Simulation summary

Mg4RhIrIn2 in P-6m2 | DFT-r2SCAN | Rh 4d orbital occupancy per atom: 8.8 | E_F-referenced center of mass of the occupied Rh 4d partial DOS: -2.21 eV | Ir 5d orbital occupancy per atom: 8.5 | E_F-referenced center of mass of the occupied Ir 5d partial DOS: -2.38 eV | In 5s orbital occupancy per atom: 1.4 | E_F-referenced center of mass of the occupied In 5s partial DOS: -5.98 eV